cubic Li2AgAl (space group F-43m, #216)
functional: HSE06
remark: not checked against measurements
ρ₀ × λ, isotropic constant electron mean free path: 8.85 ×10⁻¹⁶ Ω m²

isolated neutral Mg–Ta diatomic system, state: lowest found, energy reference: free atoms
functional: scalar-relativistic ωB97M-V
remark: not checked against measurements; lacks spin-orbit coupling, which matters here
E_int at R = 1.5 Å: 15.86 eV
E_int at R = 1.6 Å: 11.51 eV
E_int at R = 1.8 Å: 6.339 eV
E_int at R = 2 Å: 3.153 eV
E_int at R = 2.2 Å: 1.461 eV
E_int at R = 2.4 Å: 0.536 eV

B on N's site beside a vacancy of N in free-standing monolayer h-BN
functional: r2SCAN+rVV10
remark: depends on the cell's size; not checked against measurements
formation energy when neutral (from α-B and N2 gas): 13.12 eV
E_form of the neutral defect, B-rich: 7.74 eV
E_form of the neutral defect, N-rich: 15.81 eV

V3GeC (space group Cmcm), axes a < c < b
functional: r2SCAN
lattice constant a: 3.058 Å
length of lattice vector b: 9.950 Å
unit cell dimension c: 7.816 Å

bare bixbyite In2O3(111), reaction InCl3(PEt3)2* + 3 H* (on O) → In vacancy holding 3 H + InCl3(PEt3)2(g) at a top In atom (originally bonded to 5 O), 1.78 nm² cell
functional: r2SCAN+rVV10
remark: not checked against measurements; a state may be metastable
desorption energy of the etching product: 2.87 eV

gaseous SiF(SH), name: fluoro(sulfanyl)silicon
functional: binary-encounter-Bethe (BEB) theory on Hartree-Fock orbitals with an ωB97M-V threshold
remark: not checked against measurements
total electron-impact ionization cross section at 10 eV: 0.0619 Å²
total electron-impact ionization cross section at 12 eV: 0.592 Å²
total electron-impact ionization cross section at 15 eV: 1.57 Å²
total electron-impact ionization cross section at 20 eV: 3.31 Å²
total electron-impact ionization cross section at 30 eV: 5.69 Å²
total electron-impact ionization cross section at 50 eV: 7.45 Å²

tetragonal TiAl (space group P4/mmm, #123), fluorine interstitial, lowest-energy site, F coordinated by 1 Al and 4 Ti, relative to gas-phase F2
functional: RPBE on rescaled r2SCAN geometries
remark: not checked against measurements; run without spin, though r2SCAN would give the crystal moments
heat of solution without zero-point correction: -1.44 eV
ZPE-corrected solution energy (ZPE from r2SCAN): -1.41 eV

Pca2₁ HfO2 with 3.12% Be on cation sites, compensated by vacancies on 1.56% of O sites, (001) layer biaxially strained by -2%, one Hf31BeO63 quasirandom cell, no configurational averaging
functional: r2SCAN
remark: not checked against measurements
a: 5.143 Å
unit-cell dimension along the b axis: 4.944 Å
c-axis length: 5.115 Å

Cl-covered Ge(001)-2×1, reaction C (second layer) + Ge (top layer) → C (top layer) + Ge (second layer) (direct exchange between the top two layers; the two bonded atoms swap places directly, with no adatom or vacancy to help), 2.56 nm² cell
functional: rev-vdW-DF2//r2SCAN+rVV10
remark: not checked against measurements
activation energy barrier (Ea): 2.35 eV
activation energy of the reverse reaction: 1.78 eV

gaseous CH3OCH2CH2
functional: ωB97M-V//ωB97X-D3(BJ)
remark: not checked against measurements
first adiabatic ionization energy (cation relaxes to a rearranged structure): 5.89 eV

surface reaction CH3OH_ads → CH2OH_ads + H_ads on RhAl(110), Al/Rh termination
functional: RPBE//rev-vdW-DF2
forward barrier Ea,fwd, referenced to the adsorbed reactant: 1.10 eV
ETS − E(gas-phase reactant): 0.93 eV

bare (110) face of tantalum, reaction HfCl4 → HfCl2* + Cl* + Cl* (in which further bonds part too), 10 Pa gas pressure, 1.23 nm² cell
functional: transition-state theory on rev-vdW-DF2//r2SCAN+rVV10
remark: this method missed its lab check on sticking probabilities; a higher saddle may lie on the way; other bonds change too
log10(r_net / s⁻¹) per site at 150 °C, competing reactions neglected: 3.8
log10(r_net / s⁻¹) per site at 250 °C, competing reactions neglected: 3.3
log10(r_net / s⁻¹) per site at 350 °C, competing reactions neglected: 2.9
log10(r_net / s⁻¹) per site at 450 °C, competing reactions neglected: 2.5

amorphous ternary oxide containing indium and gallium in a mole ratio of 1 to 1, O atom (bonded to 4 In at 2.10 to 2.32 Å), quenched sample no. 4, free of defects
functional: r2SCAN with semicore states
remark: such values missed their lab check; a learned potential made the glass; the sign means little, as η is near 1
¹⁷O C_Q: -1.40 MHz

gas-phase dissociative electron attachment e⁻ + Si(vinyl)4 → Si(vinyl)3 + C2H3⁻
functional: CCSD(T)//ωB97X-D3(BJ)
remark: not checked against measurements
reaction threshold energy from thermochemistry at 0 K: 3.46 eV

SiO on Si-precovered Mo(110) (16.9 Si/nm²), cell cross-section 1.12 nm^2
functional: rev-vdW-DF2
Bader net charge Q_ads: -0.66 e
change in surface work function after adsorption: 0.15 eV
harmonic ν_max of the adsorbate: 667 cm^-1

a-InGaZnO4 obtained at a quenching rate of 270 K ps⁻¹, O atom (neighbours Ga at 1.85 Å (which has 4 O), Ga at 1.96 Å (4 O), Zn at 2.00 Å (4 O); 2.29 Å from the defect) at an O vacancy (charge +2; the missing O was bonded to 1 In, 1 Ga and 1 Zn; nearest metals In at 1.9 Å, Zn at 2.0 Å, Ga at 2.5 Å, Ga at 3.1 Å and Ga at 3.3 Å)
functional: LAK on r2SCAN geometries
remark: such values missed their lab check; a learned potential made the glass
¹⁷O C_Q: 3.27 MHz
asymmetry ηQ of the quadrupole coupling tensor: 0.73

O_i in a-In-Ga-Zn-O (In:Ga:Zn = 1:1:2), at a site where it rests at charge 0 as a peroxide ion, with O bonded to Ga at 2.13 Å, Zn at 2.16 Å, In at 2.22 Å, and O bonded to Ga at 1.91 Å, Zn at 2.10 Å, Zn at 2.11 Å, Fermi level at the conduction band minimum, against ½O2
functional: r2SCAN
remark: a learned potential made the glass; not checked against measurements, and a related check on crystals missed; one site in one model; includes a lasting rearrangement of the glass
formation energy of the defect in the -2 charge state: -0.32 eV

aqueous-phase Si-C bond scission by acidic hydrolysis (H3O⁺) in the Si(OH)3-CH2SiH3 cluster model of SiC or SiCO, explicit solvation by 2 extra waters, 1 molar etchant, dissociative channel
functional: LC-ωPBE-D3(BJ)/SMD//B3LYP-D4
remark: this method missed its lab check; probably too high, as the hydronium must stay beside the bond
ΔG‡(25 °C, largest rise from reactants or any earlier minimum): 150.8 kJ/mol
log10 of the pseudo-first-order Eyring rate constant per bond in s⁻¹ at 25 °C and 1 mol/L etchant: -13.6

the gas-phase ion-pair formation e⁻ + ZnFCl → ZnF⁺ + Cl⁻ + e⁻
functional: r2SCAN-D4//ωB97X-D3(BJ)
remark: not checked against measurements
reaction threshold energy from thermochemistry at 0 K: 10.44 eV

reaction IrCl(CO)3(g) + 1/2 chd(g) → Ir(s) + 1/2 C6H6(g) + 3 CO(g) + HCl(g), chd: 1,3-cyclohexadiene
functional: RPBE//rev-vdW-DF2
remark: this method missed its lab check, putting depositions too far uphill
reaction energy (electronic): 1.90 eV
reaction free energy at 200 °C with each gas at 1 bar: -0.24 eV
reaction free energy at 300 °C with each gas at 1 bar: -0.64 eV
reaction free energy at 400 °C with each gas at 1 bar: -1.03 eV

sphalerite-type AlN with Hf occupying 12.5% of the cation sublattice and compensating vacancies occupying 4.17% of it, fully relaxed, single Al40Hf6N48 SQS
functional: r2SCAN+rVV10
remark: not checked against measurements
ΔE relative to wurtzite: 89.2 meV per formula unit

Sn_4 on bare Si(100)-p(2×2) featuring buckled surface dimers, no passivation, lowest total energy among the structures sampled, no cluster-surface reaction
functional: PBEsol
remark: the same calculation in r2SCAN+rVV10 missed its lab check; the program warned about an electronic state; the flat form isn't level
average energy per atom needed to remove all atoms of the cluster from the surface to vacuum as free atoms: 3.81 eV

antipolar orthorhombic HfO2 (Pbca) with 6.25 cat.% Gd, 3.12 cat.% Ce and charge-compensating oxygen vacancies (1.56% of O sites), fully relaxed, single Hf29Gd2CeO63 SQS
functional: r2SCAN+rVV10
remark: not checked against measurements
shortest axis of the pseudocubic unit cell: 5.036 Å
intermediate edge length of the pseudocubic cell: 5.102 Å
longest cell edge in the pseudocubic setting: 5.245 Å

aqueous cleavage of the B-N bond of B(OH)2-NHBH2 (a cluster model of boron nitride) by F⁻, explicit solvation by 3 further H2O, 1 mol dm⁻³ etchant, by an associative mechanism
functional: ωB97M-V/SMD//B3LYP-D4
remark: this method missed its lab check
ΔG‡(25 °C, largest rise from reactants or any earlier minimum): 114.4 kJ/mol
log10 of the pseudo-first-order Eyring rate constant per bond in s⁻¹ at 25 °C and 1 mol/L etchant: -7.2
log10 k_Eyring (second order, per bond, k in L mol⁻¹ s⁻¹, dilute limit, 25 °C): -7.2

CH3CH2CH2CH2* → CH3CH2CHCH2* + H* on Rh(111)
functional: optB88-vdW//rev-vdW-DF2
remark: not checked against measurements
reaction energy with each species adsorbed separately: -0.22 eV

an extra La atom in hydrogenated amorphous silicon carbide (SiC:H) with 42% H, charge +2, Fermi level at mid-gap, mean over cells' lowest sites
functional: HSE06 on r2SCAN geometries
remark: not checked against measurements; the glass is a bond-switching model; charge or spin leaves the guest in some cells
formation energy with μ_La set to the energy of an isolated La atom: -2.00 eV

a shorted capacitor of tetragonal (P4mm) PbTiO3 (001) between Rh-ended RhAl(001) electrodes, 16 cation planes thick, ending in TiO2 below and PbO above, CsCl-type RhAl strained to fit the film, abrupt single-domain model, polarized away from the top interface
functional: PBEsol with a finer k-mesh on r2SCAN+rVV10 geometries
remark: the same calculation in HSE06 missed its lab check; the electrode is strained by up to 7.8%; carriers spilled into the film in r2SCAN+rVV10, so barriers and fields reflect a pinned band edge, not the interface
φBn at the interface where P points from the electrode into the film: 0.68 eV
electron barrier Φe at the interface with positive bound polarization charge: -0.27 eV
hole barrier Φh at the interface with negative bound polarization charge: 0.96 eV
hole injection barrier at the electrode to which the polarization points: 1.91 eV

gaseous SnCl2(SMe2)
functional: PBE0-D3(BJ)
dipole moment μ: 4.95 D
orbital energy of the HOMO: -7.06 eV
computed E_gap (HOMO-LUMO): 5.60 eV
zero point energy: 208.8 kJ/mol
standard-state entropy at 298 K: 436 J/(mol K)
harmonic wavenumber of the strongest infrared band: 304 cm^-1

bare W(110), tricarbonyl(trimethylenemethane)ruthenium adsorbed on a full inhibitor layer of butylphosphonic acid (bound by BuPO3H2 → PC4H10O3* + ½ H2; 5.4 per nm²), 1.48 nm² cell
functional: r2SCAN+rVV10
nearest-neighbour distance from the molecule's O to inhibitor H: 2.60 Å
precursor Ru height above the top non-hydrogen atom of the undisturbed layer: 2.0 Å
net Bader charge on the adsorbed molecule: -0.02 e

Pca2₁ ZrO2 with 3.12% Sr on cation sites, compensated by vacancies on 1.56% of O sites, (111) film, +1% biaxial strain, Zr31SrO63 SQS cell, homogeneous polarization switching via the tetragonal phase
functional: r2SCAN+rVV10
average anion displacement relative to the cations: 0.505 Å
effective charge of an anion over its travel: -1.97 e

an extra H atom in amorphous Ti35Si22N43, in one cell, at the highest saddle of the easiest endless path, with nearby atoms Si 1.89, Ti 2.20, Ti 2.37, Ti 2.49, Ti 2.78 Å away
functional: r2SCAN
remark: a learned potential made the glass
imaginary vibrational frequency of H in the fixed host (lowest of three modes): 634 cm⁻¹
median of the three hydrogen vibration frequencies in the frozen-host approximation: 915 cm^-1
ω_max of the three H vibrational modes in the frozen-host approximation: 1039 cm^-1

interstitial H near the interface of Al2O3 on GaN(0001), 2.5 Å into the GaN from interface 1, the Ga face, (0001), of GaN against Al2O3, bonded to 1 N at charge +1, bonded to 2 Ga at charge -1
functional: HISS
remark: one site in one model; its depth differs with its charge; the same calculation in HSE06 missed its lab check
Et − Ev (+1/-1), GaN: 3.56 eV